Relaxed structures from a DFT study of these cases:
- Cu on Si's site with added H near the interface of SiO2 on Si(001)
- Cu on Si's site near the interface of SiO2 on Si(001)

They can include metastable forms and reference structures, such as a clean host or a free molecule. Learned potentials proposed many of the starting structures, and made any amorphous part.

A periodic cell (CuH6O86Si165, charge -2, net moment 1 μB), relaxed in HSE06:
258
Lattice="12.1738 0 0 0 12.1738 0 -0.3008 0.1299 29.8115" pbc="T T T"
O 0.969 8.331 0.028
O 5.983 6.081 0.127
Si 9.369 11.263 0.134
O 3.825 1.38 0.24
Si 2.464 8.954 0.422
O 10.438 10.124 0.516
Si 2.275 0.924 0.57
Si 5.303 1.917 0.722
Si 4.494 5.56 0.653
Si 7.467 6.625 0.703
Si 11.727 7.688 0.66
Si 7.13 10.57 0.66
Si 11.914 3.915 0.771
Si 9.568 3.302 0.933
O 9.861 0.344 1.003
Si 2.331 10.982 1.705
Si 3.524 7.344 1.84
Si 6.122 0.08 1.952
Si 1.127 2.436 1.973
Si 12.105 5.879 2.009
Si 7.212 8.594 1.961
Si 10.917 9.441 1.951
Si 4.83 3.74 2.08
Si 8.42 4.979 2.067
Si 9.664 1.404 2.239
Si 0.526 10.415 3.19
Si 4.18 11.56 3.167
Si 2.93 3.146 3.332
Si 1.773 6.645 3.28
Si 5.329 8.012 3.261
Si 6.647 4.288 3.43
Si 10.255 5.562 3.414
Si 9.049 9.094 3.355
Si 7.813 0.69 3.457
Si 11.591 1.777 3.461
Si 3.552 1.224 4.575
Si 1.133 8.55 4.566
Si 4.753 9.806 4.648
Si 10.886 3.675 4.704
Si 2.372 4.92 4.74
Si 5.996 6.181 4.661
Si 8.445 10.962 4.689
Si -0.045 12.109 4.741
Si 7.211 2.485 4.805
Si 9.658 7.348 4.787
Si 1.786 0.612 6.027
Si 5.337 1.837 6.033
Si 11.53 7.974 6.042
Si 2.935 9.156 5.995
Si 6.594 10.373 6.026
Si 9.075 3.071 6.088
Si 0.525 4.306 6.06
Si 4.207 5.53 6.059
Si 7.804 6.738 6.078
Si 10.263 11.557 6.062
Si 9.673 1.228 7.412
Si 1.145 2.453 7.377
Si 4.779 3.673 7.396
Si 8.442 4.899 7.42
Si -0.068 6.135 7.406
Si 3.569 7.352 7.397
Si 7.197 8.565 7.42
Si 10.882 9.762 7.434
Si 2.361 10.973 7.392
Si 5.987 12.2 7.393
Si 7.824 0.641 8.749
Si 2.954 3.074 8.749
Si 11.496 1.862 8.754
Si 6.614 4.266 8.758
Si 10.274 5.524 8.763
Si 1.755 6.723 8.764
Si 5.39 7.936 8.785
Si 9.035 9.149 8.774
Si 0.535 10.404 8.767
Si 4.175 11.574 8.76
Si -0.069 0.063 10.13
Si 3.555 1.241 10.106
Si 7.239 2.463 10.129
Si 10.918 3.699 10.12
Si 2.374 4.887 10.121
Si 5.995 6.077 10.13
Si 9.627 7.316 10.132
Si 1.121 8.558 10.092
Si 4.766 9.762 10.129
Si 8.433 10.996 10.111
Si 11.468 7.928 11.439
Si 1.744 0.662 11.514
Si 5.389 1.846 11.453
Si 9.075 3.12 11.474
Si 0.564 4.325 11.501
Si 4.18 5.491 11.509
Si 7.815 6.674 11.51
Si 2.948 9.087 11.46
Si 6.602 10.381 11.463
Si 10.259 11.632 11.462
Si 9.691 1.31 12.824
Si 0.096 6.212 12.811
Si 7.15 8.527 12.796
Si 10.836 9.769 12.759
Si 2.302 10.921 12.77
Si 5.985 12.212 12.82
Si 1.206 2.515 12.91
Si 4.796 3.634 12.855
Si 8.488 4.885 12.936
Si 3.402 7.244 12.853
Si 7.824 0.75 14.141
Si 5.286 7.921 14.115
Si 8.98 9.19 14.09
Si 0.482 10.288 14.132
Si 4.129 11.509 14.109
Si 11.507 1.923 14.219
Si 10.448 5.581 14.152
Si 3.061 3.03 14.341
Si 6.588 4.227 14.262
Cu 1.744 6.668 14.339
Si 9.757 7.439 15.432
Si 8.355 11.056 15.399
Si -0.113 12.147 15.405
Si 5.967 6.156 15.474
Si 4.72 9.726 15.517
Si 3.584 1.067 15.583
Si 10.98 3.769 15.608
Si 2.581 4.939 15.616
Si 0.987 8.471 15.556
Si 7.162 2.396 15.731
Si 7.953 6.605 16.592
Si 6.407 10.893 16.713
Si 10.246 11.458 16.709
Si 1.777 0.081 16.789
Si 8.928 3.584 16.834
Si 2.749 9.334 16.795
Si 0.768 4.339 16.923
Si 11.257 8.552 16.915
Si 5.529 1.02 16.952
O 8.318 5.084 17.088
Si 4.369 5.501 17.059
O 10.643 10.004 17.348
O 2.36 10.832 17.348
O 0.397 5.765 17.626
H 9.968 0.229 17.825
H 5.007 4.405 17.855
O 7.817 7.613 17.878
O 3.07 8.401 18.135
O 6.868 10.151 18.124
O 1.262 0.774 18.176
O 1.024 3.365 18.234
O 9.247 3.132 18.388
O 11.329 7.861 18.406
Si 4.153 7.289 18.615
Si 11.703 6.362 18.826
Si 7.014 8.676 18.77
Si 1.582 2.091 19.027
O 10.36 5.498 19.028
O 5.529 8.086 18.986
Si 4.605 1.322 19.165
O 3.195 2.163 19.242
Si 9.673 4.154 19.57
O 4.334 12.013 19.821
O 3.72 6.723 20.119
O 5.628 2.102 20.166
O 0.404 6.346 20.174
O 7.833 8.836 20.163
O 0.785 1.949 20.444
O 8.403 4.607 20.443
O 10.748 3.395 20.479
H 2.134 10.993 20.6
O 6.085 5.737 20.799
O 10.586 0.864 21.149
O 7.995 1.463 21.1
H 2.404 7.955 21.054
O 8.712 11.146 21.139
Si 3.464 11.389 21.052
Si 11.537 2.188 21.158
Si 4.705 6.362 21.361
Si 6.535 2.019 21.491
Si 7.266 4.909 21.513
Si 8.116 9.688 21.496
Si 0.545 6.956 21.643
Si 9.108 0.437 21.656
O 1.733 8.04 21.739
O 4.211 10.11 21.707
O 6.697 3.509 22.098
O 11.341 7.668 22.073
O 3.335 0.345 22.216
O 5.046 7.691 22.21
O 4.017 5.233 22.296
O 6.727 9.792 22.305
O 9.191 9.017 22.481
O 5.847 1.08 22.633
O 0.788 5.693 22.631
Si 5.238 9.247 22.583
O 11.774 2.647 22.698
O 7.771 5.798 22.775
Si 4.325 1.136 23.203
O 3.887 2.684 23.181
O 9.981 4.574 23.212
Si 10.378 8.237 23.21
O 9.037 0.525 23.277
Si 3.885 4.239 23.557
Si 11.015 3.505 23.833
Si 8.954 5.64 23.859
O 9.72 7.039 24.087
Si 1.086 5.312 24.155
O 11.247 9.157 24.231
O 5.003 9.417 24.19
O 2.473 4.525 24.273
O 11.303 0.239 24.483
Si 9.854 0.936 24.594
O 4.238 0.461 24.685
O 10.114 2.521 24.743
O -0.068 4.312 24.712
O 5.048 4.522 24.657
O 1.142 6.663 25.024
O 1.694 11.994 24.977
O 4.802 7.054 25.159
O 8.409 5.112 25.28
Si 5.434 8.509 25.459
O 7.056 8.502 25.636
Si 0.222 12.152 25.625
Si 11.171 9.37 25.839
Si 3.087 12.279 25.764
O 9.075 0.456 25.904
Si 4.948 5.608 25.85
O 9.587 9.413 26.134
O -0.246 10.74 26.303
Si 1.126 7.368 26.47
O 2.26 8.52 26.506
O 0.323 1.301 26.596
O 11.872 8.127 26.626
Si 8.069 9.27 26.647
O 2.913 1.39 26.741
Si 7.759 5.077 26.75
O 6.284 5.726 26.736
O 3.303 11.006 26.73
O 3.689 5.216 26.764
O 7.469 10.764 26.826
O 4.809 8.986 26.88
O 7.473 3.56 27.207
Si 8.296 12.104 27.196
Si 3.315 9.482 27.261
Si 1.567 1.92 27.479
O 1.76 3.541 27.633
O 1.402 6.198 27.575
O 7.3 1.05 27.771
Si 2.492 4.998 27.814
O 8.722 5.896 27.767
O 8.157 8.48 28.05
Si 7.3 2.526 28.429
O 9.33 11.723 28.375
Si 8.733 7.16 28.814
O 3.005 9.388 28.847
O 1.29 1.209 28.905
H -0.17 4.278 29.169
H 6.047 10.486 29.226
O 5.904 2.595 29.258
O 3.177 5.172 29.271
O 10.261 7.435 29.343
O 8.564 2.829 29.375

A periodic cell (CuH6O86Si165, charge -3), relaxed in HSE06:
258
Lattice="12.1738 0 0 0 12.1738 0 -0.3008 0.1299 29.8115" pbc="T T T"
O 0.968 8.332 0.025
O 5.982 6.079 0.123
Si 9.366 11.263 0.138
O 3.825 1.381 0.235
Si 2.463 8.954 0.425
O 10.441 10.129 0.518
Si 2.275 0.924 0.574
Si 5.301 1.917 0.725
Si 4.493 5.56 0.655
Si 7.464 6.625 0.706
Si 11.726 7.689 0.663
Si 7.128 10.57 0.665
Si 11.914 3.915 0.774
Si 9.568 3.304 0.937
O 9.856 0.352 0.997
Si 2.33 10.982 1.708
Si 3.523 7.344 1.841
Si 6.121 0.081 1.956
Si 1.127 2.436 1.976
Si 12.105 5.88 2.01
Si 7.209 8.592 1.963
Si 10.918 9.443 1.955
Si 4.828 3.74 2.083
Si 8.42 4.982 2.069
Si 9.663 1.405 2.243
Si 0.527 10.415 3.196
Si 4.179 11.561 3.172
Si 2.929 3.145 3.338
Si 1.772 6.645 3.283
Si 5.327 8.012 3.265
Si 6.646 4.29 3.431
Si 10.256 5.562 3.417
Si 9.049 9.091 3.354
Si 7.813 0.69 3.461
Si 11.591 1.775 3.464
Si 3.551 1.223 4.582
Si 1.133 8.549 4.572
Si 10.887 3.675 4.707
Si 2.372 4.92 4.745
Si 5.994 6.181 4.665
Si 4.751 9.806 4.653
Si 8.445 10.958 4.689
Si -0.043 12.109 4.748
Si 7.211 2.489 4.807
Si 9.659 7.348 4.79
Si 1.786 0.612 6.04
Si 5.337 1.844 6.036
Si 11.53 7.971 6.048
Si 2.935 9.156 6.002
Si 6.595 10.371 6.028
Si 9.075 3.072 6.091
Si 0.526 4.306 6.066
Si 4.205 5.533 6.066
Si 7.803 6.738 6.08
Si 10.263 11.548 6.064
Si 5.99 0.031 7.388
Si 9.671 1.221 7.406
Si 1.147 2.456 7.389
Si 4.776 3.677 7.405
Si 8.441 4.901 7.425
Si -0.066 6.133 7.415
Si 3.566 7.354 7.407
Si 7.199 8.564 7.424
Si 10.886 9.758 7.444
Si 2.36 10.969 7.404
Si 7.826 0.64 8.749
Si 11.49 1.851 8.749
Si 2.952 3.092 8.77
Si 6.611 4.274 8.765
Si 10.274 5.521 8.768
Si 1.755 6.723 8.779
Si 5.391 7.939 8.79
Si 9.038 9.141 8.779
Si 0.54 10.386 8.787
Si 4.183 11.583 8.758
Si -0.066 0.058 10.131
Si 3.554 1.247 10.107
Si 7.232 2.461 10.129
Si 10.91 3.683 10.112
Si 5.979 6.08 10.143
Si 9.642 7.314 10.144
Si 1.129 8.544 10.128
Si 4.777 9.776 10.123
Si 8.443 10.997 10.11
Si 2.366 4.902 10.155
Si 1.746 0.662 11.515
Si 5.381 1.858 11.459
Si 9.064 3.114 11.472
Si 0.531 4.317 11.503
Si 4.163 5.546 11.548
Si 7.815 6.674 11.503
Si 11.483 7.876 11.477
Si 2.984 9.09 11.465
Si 6.617 10.387 11.46
Si 10.271 11.619 11.468
Si 9.69 1.303 12.82
Si 7.206 8.544 12.792
Si 10.876 9.755 12.762
Si 2.323 10.925 12.761
Si 5.992 12.219 12.817
Si 1.192 2.512 12.902
Si 4.761 3.65 12.852
Si 8.436 4.87 12.934
Si 0.073 6.144 12.873
Si 3.425 7.31 12.927
Si 7.826 0.751 14.143
Si 10.386 5.543 14.122
Si 5.35 7.955 14.089
Si 9.022 9.197 14.091
Si 0.52 10.284 14.132
Si 4.142 11.51 14.109
Si 11.501 1.916 14.217
Si 3.038 3.031 14.338
Si 6.548 4.228 14.258
Cu 1.743 6.668 14.311
Si 9.768 7.42 15.421
Si 8.368 11.059 15.4
Si -0.097 12.143 15.393
Si 5.966 6.174 15.464
Si 1.046 8.464 15.541
Si 4.741 9.726 15.513
Si 3.588 1.074 15.572
Si 10.965 3.763 15.597
Si 2.529 4.944 15.584
Si 7.154 2.405 15.725
Si 7.957 6.603 16.582
Si 6.415 10.896 16.71
Si 10.27 11.445 16.699
Si 1.789 0.087 16.782
Si 8.925 3.582 16.828
Si 2.763 9.354 16.795
Si 5.532 1.023 16.944
Si 0.76 4.319 16.912
Si 11.295 8.535 16.882
Si 4.337 5.516 17.022
O 8.324 5.085 17.094
O 10.659 9.982 17.32
O 2.401 10.858 17.359
O 0.387 5.745 17.622
H 10.004 0.204 17.83
H 4.994 4.437 17.831
O 7.822 7.611 17.875
O 3.085 8.432 18.149
O 6.867 10.149 18.129
O 1.26 0.773 18.172
O 0.999 3.363 18.249
O 9.24 3.131 18.39
O 11.343 7.857 18.389
Si 4.153 7.293 18.596
Si 11.701 6.359 18.812
Si 7.016 8.67 18.761
Si 1.575 2.089 19.023
O 10.353 5.505 19.042
O 5.537 8.072 18.994
Si 4.603 1.329 19.152
O 3.188 2.163 19.247
Si 9.669 4.154 19.564
O 4.343 12.023 19.826
O 3.718 6.723 20.109
O 5.62 2.112 20.166
O 0.399 6.341 20.168
O 7.835 8.831 20.16
O 0.782 1.937 20.447
O 10.74 3.392 20.48
O 8.402 4.601 20.451
H 2.137 10.996 20.59
O 6.084 5.736 20.802
H 2.405 7.935 21.033
Si 3.466 11.394 21.043
O 7.987 1.461 21.104
O 8.707 11.144 21.144
O 10.58 0.862 21.154
Si 11.533 2.186 21.152
Si 4.7 6.364 21.347
Si 6.527 2.022 21.486
Si 7.264 4.907 21.513
Si 8.114 9.683 21.489
Si 0.545 6.954 21.631
Si 9.102 0.436 21.655
O 1.742 8.028 21.727
O 4.21 10.116 21.708
O 6.693 3.509 22.104
O 11.348 7.675 22.072
O 3.327 0.343 22.217
O 5.038 7.689 22.208
O 4.012 5.234 22.288
O 6.726 9.786 22.304
O 9.189 9.015 22.482
O 5.84 1.082 22.631
O 0.781 5.694 22.628
Si 5.234 9.245 22.576
O 11.772 2.644 22.696
O 7.768 5.796 22.778
Si 4.318 1.137 23.198
O 3.879 2.685 23.182
O 9.979 4.572 23.212
Si 10.379 8.238 23.205
O 9.031 0.525 23.279
Si 3.881 4.242 23.548
Si 11.015 3.503 23.828
Si 8.954 5.639 23.857
Si 1.082 5.314 24.149
O 9.724 7.037 24.083
O 11.244 9.158 24.231
O 5.001 9.416 24.186
O 2.472 4.531 24.269
O 11.301 0.238 24.483
Si 9.851 0.937 24.593
O 4.233 0.462 24.683
O 10.115 2.521 24.743
O -0.068 4.311 24.709
O 5.044 4.524 24.65
O 1.137 6.663 25.022
O 1.69 11.993 24.978
O 4.797 7.055 25.159
O 8.412 5.114 25.281
Si 5.43 8.51 25.455
O 7.053 8.503 25.636
Si 0.218 12.151 25.626
Si 4.945 5.607 25.845
Si 11.168 9.368 25.838
Si 3.084 12.279 25.761
O 9.076 0.457 25.907
O 9.584 9.412 26.134
O -0.25 10.739 26.304
Si 1.124 7.368 26.468
O 2.258 8.52 26.503
O 0.321 1.299 26.597
O 11.87 8.127 26.624
Si 8.066 9.27 26.647
O 2.91 1.389 26.74
Si 7.759 5.079 26.75
O 6.282 5.726 26.729
O 3.3 11.005 26.727
O 3.688 5.213 26.76
O 7.467 10.767 26.822
O 4.806 8.988 26.876
O 7.471 3.563 27.209
Si 8.296 12.104 27.197
Si 3.312 9.482 27.261
Si 1.566 1.918 27.481
O 1.759 3.54 27.631
O 1.402 6.197 27.571
O 7.301 1.054 27.769
Si 2.492 4.997 27.814
O 8.718 5.901 27.766
O 8.153 8.482 28.05
Si 7.3 2.528 28.432
O 9.327 11.719 28.375
Si 8.73 7.163 28.819
O 3.002 9.387 28.845
O 1.29 1.208 28.906
H -0.173 4.276 29.171
H 6.05 10.489 29.226
O 5.903 2.594 29.258
O 3.177 5.172 29.268
O 10.259 7.44 29.342
O 8.565 2.831 29.375

A periodic cell (CuH7O86Si165, charge +1, net moment 1 μB), relaxed in r2SCAN:
259
Lattice="12.1738 0 0 0 12.1738 0 -0.3008 0.1299 29.8115" pbc="T T T"
O 0.972 8.332 0.006
O 5.976 6.077 0.104
Si 9.367 11.255 0.103
O 3.814 1.397 0.213
Si 2.467 8.956 0.398
Si 2.263 0.933 0.528
O 10.418 10.087 0.473
Si 4.487 5.559 0.632
Si 11.732 7.681 0.627
Si 7.12 10.574 0.619
Si 5.294 1.931 0.69
Si 11.91 3.919 0.722
Si 7.466 6.624 0.664
Si 9.562 3.289 0.884
O 9.89 0.303 1.014
Si 2.326 10.991 1.678
Si 3.524 7.348 1.825
Si 6.118 0.086 1.917
Si 1.117 2.445 1.941
Si 7.208 8.598 1.927
Si 10.908 9.437 1.919
Si 8.418 4.972 2.03
Si 12.107 5.873 1.985
Si 4.826 3.745 2.069
Si 9.666 1.399 2.211
Si 4.177 11.569 3.137
Si 5.332 8.018 3.236
Si 0.517 10.423 3.155
Si 2.921 3.15 3.306
Si 1.77 6.649 3.256
Si 9.042 9.102 3.328
Si 7.806 0.697 3.426
Si 11.585 1.792 3.44
Si 6.648 4.292 3.406
Si 10.249 5.562 3.382
Si 1.128 8.559 4.541
Si 3.549 1.23 4.554
Si 5.997 6.187 4.64
Si 4.753 9.815 4.624
Si 10.88 3.685 4.689
Si 2.367 4.924 4.72
Si 8.442 10.973 4.668
Si 12.125 12.118 4.714
Si 7.21 2.488 4.785
Si 9.654 7.352 4.758
Si 1.78 0.618 6.003
Si 5.334 1.844 6.013
Si 0.522 4.315 6.042
Si 4.205 5.535 6.034
Si 11.523 7.983 6.016
Si 2.933 9.167 5.968
Si 6.592 10.381 6.007
Si 10.261 11.571 6.042
Si 9.071 3.076 6.075
Si 7.804 6.744 6.059
Si 5.984 0.035 7.378
Si 9.672 1.24 7.407
Si 1.141 2.459 7.359
Si 4.781 3.683 7.378
Si 8.439 4.909 7.408
Si -0.072 6.146 7.387
Si 3.569 7.362 7.372
Si 7.2 8.572 7.405
Si 10.875 9.771 7.411
Si 2.358 10.981 7.372
Si 7.82 0.645 8.736
Si 11.503 1.872 8.749
Si 2.958 3.071 8.725
Si 6.613 4.267 8.748
Si 1.755 6.733 8.741
Si 0.525 10.421 8.741
Si 4.167 11.586 8.742
Si 10.277 5.533 8.753
Si 5.386 7.942 8.769
Si 9.035 9.162 8.765
Si -0.075 0.068 10.124
Si 3.56 1.253 10.098
Si 7.244 2.468 10.121
Si 10.914 3.716 10.12
Si 2.38 4.895 10.091
Si 6.008 6.09 10.116
Si 9.621 7.322 10.123
Si 1.116 8.574 10.059
Si 4.777 9.776 10.109
Si 8.422 11.003 10.106
Si 5.401 1.841 11.446
Si 11.468 7.971 11.428
Si 2.926 9.135 11.427
Si 1.748 0.67 11.498
Si 9.082 3.119 11.476
Si 0.596 4.31 11.495
Si 4.188 5.461 11.491
Si 7.816 6.683 11.52
Si 6.592 10.386 11.472
Si 10.245 11.649 11.454
Si 9.686 1.313 12.835
Si 0.035 6.212 12.771
Si 3.46 7.289 12.762
Si 7.125 8.525 12.803
Si 10.791 9.788 12.758
Si 2.303 10.947 12.777
Si 5.988 12.218 12.833
Si 1.199 2.504 12.917
Si 4.848 3.634 12.857
Si 8.502 4.887 12.928
Si 8.951 9.192 14.12
Si 0.454 10.33 14.107
Si 4.133 11.506 14.126
Si 7.827 0.747 14.162
Si 11.506 1.915 14.236
Si 10.445 5.58 14.212
Cu 1.703 6.811 14.209
Si 5.273 7.911 14.18
Si 3.106 2.954 14.305
Si 6.628 4.219 14.294
H 2.67 6.04 15.3
Si 8.345 11.058 15.431
Si 5.981 6.13 15.508
Si 9.731 7.438 15.455
Si 0.937 8.522 15.522
Si -0.126 12.156 15.453
Si 3.595 1.029 15.643
Si 10.965 3.75 15.638
Si 4.742 9.739 15.551
Si 7.171 2.38 15.766
Si 2.747 4.632 15.906
Si 7.952 6.599 16.661
Si 2.782 9.269 16.795
Si 6.42 10.906 16.781
Si 10.229 11.462 16.753
Si 1.766 12.213 16.842
Si 8.921 3.566 16.898
Si 11.221 8.534 16.95
Si 5.54 1.032 17.014
Si 0.704 4.297 17.001
O 8.313 5.073 17.127
Si 4.544 5.421 17.23
O 2.277 10.732 17.332
O 10.655 10 17.366
O 0.463 5.775 17.631
H 9.956 0.224 17.876
O 7.813 7.61 17.929
H 5.257 4.348 17.978
O 3.047 8.277 18.084
O 1.286 0.708 18.245
O 6.899 10.159 18.173
O 0.948 3.288 18.258
O 9.267 3.114 18.431
O 11.367 7.847 18.418
Si 4.168 7.259 18.695
Si 7.019 8.683 18.837
Si 11.751 6.349 18.859
O 10.414 5.463 18.986
O 5.51 8.125 18.989
Si 1.572 2.049 19.089
Si 4.597 1.344 19.215
O 3.187 2.197 19.227
Si 9.704 4.153 19.611
O 4.309 12.018 19.801
O 5.61 2.138 20.198
O 0.454 6.339 20.193
O 3.717 6.727 20.18
O 7.83 8.818 20.22
O 8.424 4.651 20.434
O 0.801 1.929 20.503
O 10.793 3.414 20.511
H 2.131 10.995 20.605
O 6.078 5.73 20.8
O 10.586 0.872 21.146
O 7.997 1.472 21.06
O 8.717 11.148 21.127
Si 3.461 11.386 21.064
Si 11.543 2.185 21.216
H 2.436 7.961 21.16
Si 4.721 6.358 21.427
Si 6.554 2.033 21.512
Si 7.285 4.932 21.525
Si 8.127 9.703 21.546
Si 9.102 0.445 21.651
Si 0.556 6.937 21.689
O 4.219 10.099 21.685
O 1.73 8.037 21.81
O 6.74 3.523 22.113
O 11.329 7.637 22.065
O 3.354 0.358 22.204
O 5.085 7.705 22.225
O 6.732 9.832 22.339
O 4.021 5.242 22.353
O 9.209 9.033 22.518
O 5.869 1.077 22.637
Si 5.245 9.268 22.607
O 11.775 2.642 22.748
O 0.789 5.657 22.652
O 7.788 5.848 22.762
Si 4.344 1.136 23.213
O 3.907 2.685 23.179
O 9.975 4.575 23.209
Si 10.402 8.235 23.231
O 9.01 0.549 23.265
Si 3.883 4.227 23.608
Si 10.997 3.511 23.872
Si 8.96 5.656 23.864
O 9.744 7.042 24.116
Si 1.079 5.297 24.193
O 11.297 9.151 24.228
O 4.98 9.438 24.203
O 2.461 4.494 24.313
O 11.283 0.238 24.461
Si 9.834 0.939 24.592
O 4.25 0.447 24.682
O 5.05 4.503 24.704
O 10.084 2.526 24.765
O -0.092 4.32 24.756
O 1.139 6.665 25.035
O 1.693 12.001 24.955
O 4.809 7.051 25.134
O 8.38 5.115 25.263
Si 5.435 8.507 25.454
O 7.062 8.491 25.601
Si 0.216 12.164 25.599
Si 11.182 9.385 25.836
Si 3.084 12.278 25.754
O 9.043 0.444 25.888
Si 4.948 5.623 25.871
O 9.587 9.436 26.092
O -0.243 10.758 26.302
Si 1.114 7.379 26.481
O 2.26 8.523 26.504
O 0.31 1.327 26.556
O 11.862 8.142 26.643
Si 8.073 9.264 26.613
O 2.908 1.399 26.724
Si 7.748 5.073 26.74
O 3.306 11.008 26.726
O 3.675 5.267 26.78
O 6.282 5.749 26.765
O 7.447 10.746 26.822
O 4.819 8.975 26.883
O 7.457 3.548 27.175
Si 3.323 9.482 27.249
Si 8.267 12.093 27.179
Si 1.554 1.935 27.444
O 1.747 3.555 27.613
O 1.377 6.214 27.599
O 7.258 1.029 27.763
Si 2.47 5.013 27.813
O 8.737 5.865 27.759
O 8.175 8.468 28.016
Si 7.281 2.515 28.394
O 9.323 11.736 28.353
Si 8.742 7.148 28.78
O 3.022 9.39 28.843
O 1.269 1.218 28.875
H -0.159 4.291 29.128
O 5.889 2.623 29.237
H 6.027 10.485 29.192
O 8.556 2.795 29.344
O 3.15 5.157 29.283
O 10.27 7.418 29.322
